Relaxed structures from a DFT study of interstitial S at the asymmetric 52.2° grain boundary (3 -4 0)/(2 -11 10) (Σ75) in bcc Mo

They can include metastable forms and reference structures, such as a clean host or a free molecule. Learned potentials proposed many of the starting structures, and made any amorphous part.

The boundary with its guest (Mo294S2), relaxed in r2SCAN:
296
Lattice="9.4523 0 0.0028 -3.1508 15.7539 0.0007 2.5317 -0.7817 31.4906" pbc="T T T"
Mo -1.575 7.877 0
Mo 4.735 7.888 0.004
Mo 0.025 5.671 0.305
Mo 3.178 5.671 0.29
Mo 6.323 5.673 0.302
Mo 1.613 3.467 0.594
Mo 4.761 3.472 0.61
Mo 7.913 3.462 0.612
Mo 0.022 1.263 0.922
Mo 3.175 1.262 0.906
Mo 6.315 1.252 0.948
Mo -1.577 14.811 1.258
Mo 1.567 14.812 1.289
Mo 4.702 14.812 1.291
Mo -0.038 12.608 1.575
Mo 3.115 12.626 1.625
Mo 6.259 12.615 1.598
Mo -1.619 10.387 1.88
Mo 1.538 10.385 1.902
Mo 4.674 10.406 1.905
Mo -0.006 8.168 2.203
Mo 3.142 8.175 2.221
Mo 6.277 8.169 2.213
Mo 1.603 5.975 2.531
Mo 4.748 5.996 2.53
Mo 7.903 5.979 2.526
Mo 0.056 3.802 2.805
Mo 3.204 3.82 2.779
Mo 6.353 3.819 2.803
Mo 1.637 1.594 3.067
Mo 4.786 1.582 3.101
Mo 7.935 1.58 3.109
Mo 6.306 15.161 3.414
Mo 0.046 15.122 3.466
Mo 3.163 15.126 3.737
Mo -1.644 12.926 3.783
Mo 1.487 12.929 3.788
Mo 4.669 12.974 3.872
Mo -0.087 10.706 4.039
Mo 6.206 10.652 4.024
Mo 3.06 10.694 4.095
Mo 1.587 8.428 4.414
Mo 7.825 8.446 4.362
Mo 4.677 8.477 4.453
Mo 0.048 6.24 4.804
Mo 3.199 6.289 4.79
Mo 6.356 6.258 4.793
Mo 1.666 4.112 5.028
Mo 7.987 4.117 5.04
Mo 4.825 4.157 5.019
Mo 0.121 1.872 5.193
Mo 6.407 1.893 5.185
Mo 3.268 1.97 5.152
Mo -1.487 15.413 5.55
S 6.238 12.767 5.753
Mo 2.65 13.144 6.121
Mo -0.144 13.175 6.15
Mo 1.349 10.923 6.2
Mo 7.718 10.993 6.185
Mo 4.491 11.108 6.217
Mo 5.651 14.971 6.26
Mo -0.132 8.737 6.363
Mo 6.207 8.753 6.512
Mo 4.038 -0.116 6.69
Mo 3.128 8.756 6.706
Mo 3.358 15.471 6.827
Mo 4.872 6.578 7.136
Mo 1.709 6.422 7.237
Mo 8.03 6.603 7.206
Mo 8.091 1.926 7.25
Mo 1.861 1.973 7.266
Mo 0.192 4.213 7.285
Mo 3.368 4.341 7.254
Mo 6.576 4.444 7.317
Mo 5.045 2.271 7.355
Mo 1.041 8.919 8.444
Mo 7.765 9.604 8.447
Mo 6.615 12.628 8.403
Mo 5.125 10.303 8.491
Mo 2.535 11.182 8.481
Mo -0.151 11.823 8.527
Mo 3.993 13.384 8.629
Mo 1.327 14.054 8.733
Mo -1.326 14.85 8.697
Mo 8.661 -0.151 9.005
Mo 5.992 0.566 9.237
Mo 3.323 1.215 9.316
Mo 0.617 2.059 9.462
Mo 7.466 2.85 9.52
Mo 4.828 3.534 9.632
Mo 2.186 4.234 9.588
Mo 9.02 5.042 9.688
Mo 6.394 5.747 9.737
Mo 3.808 6.432 9.716
Mo 1.255 7.08 10.15
Mo 8.131 7.858 10.224
Mo 5.509 8.551 10.263
Mo 2.954 9.351 10.448
Mo 0.302 10.147 10.623
Mo 7.13 10.875 10.647
Mo 4.515 11.604 10.708
Mo 1.867 12.339 10.825
Mo -0.808 13.075 10.836
Mo 6.05 13.797 10.943
Mo 3.409 14.523 11.103
Mo 0.742 15.239 11.21
Mo 1.266 0.219 11.337
Mo 8.077 0.968 11.467
Mo 5.435 1.71 11.581
Mo 2.793 2.438 11.682
Mo 9.621 3.189 11.777
Mo 6.995 3.935 11.861
Mo 4.36 4.67 11.926
Mo 1.757 5.377 12.048
Mo 8.575 6.107 12.173
Mo 5.964 6.843 12.239
Mo 3.369 7.581 12.371
Mo 0.753 8.32 12.522
Mo 7.579 9.054 12.612
Mo 4.99 9.795 12.705
Mo 2.383 10.538 12.82
Mo -0.267 11.282 12.928
Mo 6.563 12.021 13.003
Mo 3.945 12.745 13.113
Mo 1.29 13.473 13.208
Mo -1.342 14.211 13.308
Mo 5.482 14.944 13.424
Mo 5.991 -0.082 13.539
Mo 3.357 0.651 13.647
Mo 10.174 1.387 13.756
Mo 7.545 2.128 13.86
Mo 4.917 2.865 13.958
Mo 2.293 3.598 14.06
Mo 9.115 4.337 14.167
Mo 6.486 5.072 14.268
Mo 3.878 5.806 14.366
Mo 1.26 6.538 14.486
Mo 8.086 7.276 14.587
Mo 5.471 8.014 14.694
Mo 2.866 8.75 14.805
Mo 0.242 9.491 14.911
Mo 7.064 10.224 15.02
Mo 4.449 10.962 15.121
Mo 1.826 11.695 15.225
Mo -0.808 12.431 15.326
Mo 6.019 13.164 15.431
Mo 3.387 13.898 15.531
Mo 0.752 14.631 15.636
Mo 1.271 -0.389 15.745
Mo 8.091 0.345 15.854
Mo 5.455 1.077 15.959
Mo 2.824 1.811 16.059
Mo 9.65 2.544 16.164
Mo 7.017 3.28 16.265
Mo 4.394 4.014 16.368
Mo 1.778 4.751 16.47
Mo 8.6 5.485 16.579
Mo 5.976 6.226 16.685
Mo 3.372 6.962 16.796
Mo 0.756 7.7 16.902
Mo 7.582 8.438 17.004
Mo 4.964 9.17 17.124
Mo 2.357 9.904 17.222
Mo -0.273 10.638 17.323
Mo 6.55 11.378 17.43
Mo 3.926 12.111 17.532
Mo 1.298 12.847 17.63
Mo -1.332 13.589 17.734
Mo 5.485 14.324 17.843
Mo 2.851 15.057 17.951
Mo 3.361 0.032 18.066
Mo 10.185 0.765 18.182
Mo 7.553 1.503 18.282
Mo 4.898 2.231 18.377
Mo 2.279 2.954 18.487
Mo 9.11 3.694 18.562
Mo 6.46 4.437 18.67
Mo 3.852 5.18 18.785
Mo 1.264 5.922 18.878
Mo 8.089 6.656 18.968
Mo 5.474 7.394 19.119
Mo 2.879 8.132 19.251
Mo 0.268 8.869 19.317
Mo 7.086 9.598 19.442
Mo 4.482 10.306 19.564
Mo 1.847 11.04 19.629
Mo -0.778 11.787 19.712
Mo 6.049 12.538 19.808
Mo 3.408 13.265 19.908
Mo 0.765 14.008 20.023
Mo 7.577 14.757 20.153
Mo 8.1 -0.263 20.28
Mo 5.433 0.453 20.387
Mo 2.793 1.178 20.547
Mo 9.65 1.9 20.654
Mo 6.976 2.636 20.665
Mo 4.328 3.371 20.782
Mo 1.713 4.101 20.843
Mo 8.54 4.829 20.867
Mo 5.888 5.624 21.042
Mo 3.333 6.425 21.227
Mo 0.712 7.118 21.266
Mo 7.587 7.896 21.34
Mo 5.035 8.543 21.774
Mo 2.448 9.229 21.753
Mo -0.177 9.934 21.802
Mo 6.656 10.741 21.902
Mo 4.014 11.442 21.858
Mo 1.377 12.126 21.97
Mo 8.226 12.916 22.028
Mo 5.519 13.76 22.174
Mo 2.851 14.41 22.253
Mo 0.182 15.126 22.485
Mo 10.168 0.126 22.793
Mo 7.515 0.922 22.757
Mo 4.849 1.592 22.86
Mo 8.993 3.153 22.963
Mo 6.308 3.793 23.009
Mo 3.717 4.673 22.999
Mo 1.077 5.372 23.042
Mo 7.801 6.057 23.046
Mo 2.227 2.347 23.087
Mo 3.798 12.704 24.135
Mo 2.267 10.531 24.173
Mo 5.475 10.635 24.236
Mo 8.65 10.762 24.205
Mo 0.751 13.05 24.24
Mo 6.982 13.002 24.224
Mo 0.812 8.373 24.284
Mo 7.133 8.554 24.253
Mo 3.971 8.398 24.354
Mo 5.485 -0.496 24.663
Mo 5.714 6.22 24.784
Mo 4.804 15.092 24.799
Mo 2.635 6.223 24.978
Mo 8.974 6.239 25.127
Mo 3.192 0.005 25.23
Mo 8.986 1.801 25.34
Mo 4.351 3.868 25.273
Mo 1.124 3.982 25.305
Mo 7.493 4.052 25.29
Mo 6.192 1.832 25.369
S 2.595 2.206 25.741
Mo 10.33 -0.437 25.939
Mo 5.574 13.006 26.338
Mo 2.436 13.083 26.305
Mo 8.721 13.104 26.297
Mo 4.018 10.818 26.471
Mo 0.856 10.858 26.45
Mo 7.177 10.863 26.462
Mo 2.487 8.718 26.697
Mo 5.644 8.687 26.7
Mo 8.795 8.735 26.686
Mo 4.165 6.499 27.037
Mo 1.018 6.529 27.128
Mo 7.256 6.547 27.076
Mo 5.783 4.281 27.394
Mo 2.637 4.324 27.466
Mo 8.93 4.269 27.451
Mo 4.174 2.002 27.618
Mo 7.356 2.046 27.702
Mo 10.487 2.05 27.707
Mo 5.68 -0.15 27.753
Mo 8.797 -0.146 28.024
Mo 2.536 -0.185 28.076
Mo 0.907 13.395 28.38
Mo 4.056 13.394 28.389
Mo 7.206 13.382 28.423
Mo 2.49 11.156 28.687
Mo 5.639 11.155 28.711
Mo 8.786 11.174 28.685
Mo 0.94 8.996 28.964
Mo 4.094 8.979 28.96
Mo 7.24 9.001 28.959
Mo 2.565 6.806 29.277
Mo 5.701 6.801 29.269
Mo 8.848 6.807 29.287
Mo 4.168 4.569 29.585
Mo 7.305 4.59 29.588
Mo 10.462 4.588 29.61
Mo 5.728 2.35 29.865
Mo 2.583 2.361 29.892
Mo 8.88 2.367 29.915
Mo 4.14 0.163 30.199
Mo 7.276 0.164 30.201
Mo 10.419 0.165 30.232
Mo 2.527 13.724 30.542
Mo 5.668 13.713 30.584
Mo 8.82 13.712 30.568
Mo 0.93 11.513 30.878
Mo 4.082 11.503 30.88
Mo 7.23 11.509 30.896
Mo 2.519 9.302 31.188
Mo 5.665 9.304 31.2
Mo 8.817 9.305 31.185
Mo 4.108 7.088 31.486
